Task: estimate the PBEsol result for Ti$_5$NbC$_3$ (space group C2/m).
Answer: formation energy -0.67 eV/atom